DFT results

optB88-vdW//rev-vdW-DF2 run on *CH2CHC → *CHCHC + *H on the Ni/Si-terminated NiSi(111) facet (remark: the same calculation in rev-vdW-DF2 missed its lab check) finished: activation energy from the adsorbed reactant = 1.13 eV
RPBE//rev-vdW-DF2 run on F atom transfer from adsorbed SiHF2 to the Si-terminated C54-TiSi2(111) surface, leaving SiHF* finished: activation energy from the adsorbed reactant = 0.35 eV
optB88-vdW//rev-vdW-DF2 run on decomposition of surface-bound BCl2 to surface-bound BCl and chlorine adatom on Mo(110) (remark: the same calculation in rev-vdW-DF2 missed its lab check) finished: activation energy from the adsorbed reactant = 0.05 eV
optB88-vdW//rev-vdW-DF2 run on the reaction CH3NCCH2* → CH3NCCH* + H* on Ru(10-11) (remark: the same calculation in rev-vdW-DF2 missed its lab check) finished: activation energy from the adsorbed reactant = 0.56 eV, TS energy vs. gas-phase reactant = -2.84 eV
rev-vdW-DF2 run on PO* + * → O* + P* on Rh(211), with * a surface site (remark: this method missed its lab check) finished: activation energy from the adsorbed reactant = 0.92 eV
r2SCAN+rVV10//rev-vdW-DF2 run on decomposition of surface-bound NH2N to surface-bound NH2 and nitrogen adatom on W(110) (remark: the same calculation in rev-vdW-DF2 missed its lab check) finished: activation energy from the adsorbed reactant = 0.47 eV
RPBE//rev-vdW-DF2 run on SiI2CH3* dissociation to CH3* and SiI2* on the silicon-terminated hexagonal MoSi2(10-11) surface (remark: the surface itself rearranges) finished: activation energy from the adsorbed reactant = 1.57 eV
rev-vdW-DF2 run on the reaction cyclo[C(CH2CH3)(SiH)CHCHCHCH]* → (EtCp)* + SiH* on Ru/Si-terminated CsCl-type RuSi(110) (remark: this method missed its lab check) finished: activation energy from the adsorbed reactant = 0.70 eV
optB88-vdW//rev-vdW-DF2 run on reaction Al(N(CH3)2)3Br* → Al(N(CH3)2)2Br* + N(CH3)2* on Al-terminated γ-TiAl(110) (remark: the same calculation in rev-vdW-DF2 missed its lab check) finished: activation energy from the adsorbed reactant = 0.63 eV
r2SCAN+rVV10//rev-vdW-DF2 run on decomposition of surface-bound IrO(CH2CHCH2) to surface-bound Ir(CH2CHCH2) and oxygen adatom on Ir(211) (remark: the same calculation in rev-vdW-DF2 missed its lab check; the barrier may be too low, as DFT didn't follow the whole path) finished: activation energy from the adsorbed reactant = 0.50 eV
r2SCAN+rVV10//rev-vdW-DF2 run on decomposition of surface-bound CH2C(O)CHNCH2O to surface-bound CH2NCHC(CH2)O and oxygen adatom on Cu(111) (remark: the same calculation in rev-vdW-DF2 missed its lab check) finished: activation energy from the adsorbed reactant = 0.79 eV
optB88-vdW//rev-vdW-DF2 run on CH2CH(ads) → C2H2(ads) + H(ads) on Si-terminated CoSi2(111) (remark: the same calculation in rev-vdW-DF2 missed its lab check) finished: activation energy from the adsorbed reactant = 1.10 eV
optB88-vdW//rev-vdW-DF2 run on reaction Mo(N(CH3)2)* → Mo(CH3NCH2)* + H* on Mo/N-terminated β-Mo2N(001) (remark: the same calculation in rev-vdW-DF2 missed its lab check; the barrier may be too low, as DFT didn't follow the whole path) finished: activation energy from the adsorbed reactant = 0.96 eV
rev-vdW-DF2 run on Ta(CH3)(ads) → Ta(CH2)(ads) + H(ads) on Si-terminated TaSi2(10-12) (remark: this method missed its lab check; the barrier may be too low, as DFT didn't follow the whole path) finished: activation energy from the adsorbed reactant = 1.04 eV
RPBE//rev-vdW-DF2 run on reaction Al(CH3CH(CH2)CH3)I* → AlI* + CH3CH(CH2)CH3* on Al-terminated θ-CuAl2(001) finished: activation energy from the adsorbed reactant = 0.62 eV
r2SCAN+rVV10//rev-vdW-DF2 run on reaction Mo(Cp)* → Mo* + (Cp)* on Si-terminated Mo3Si(110) (remark: the same calculation in rev-vdW-DF2 missed its lab check) finished: activation energy from the adsorbed reactant = 2.78 eV